According to HSE06 hybrid DFT, CdTe (+3% biaxial strain in the (001) plane, other dimensions held) has a calculated minimum direct energy gap of 1.344 eV. In experiments on unstrained CdTe (sphalerite, F-43m), the band gap is 1.5 eV (at Γ). At the GW (G₀W₀@PBE) level, ordered Sc0.5Ga0.5N (P3m1) (on the lattice of ScInN2) shows a calculated minimum direct energy gap of 2.158 eV. According to HSE06 hybrid DFT, ordered Ga0.75Al0.25As (R3m) has a calculated minimum direct energy gap of 1.598 eV. In experiments on Ga0.75Al0.25As (alloy, F-43m), the band gap is 1.81 eV (film, 300 K, direct, reflectivity). According to HSE06@PBE, ZnGeN2 (R-3m) has a calculated minimum direct energy gap of 2.211 eV. When ZnGeN2 (Pna21) is measured, the band gap is 3.4 eV (photoluminescence).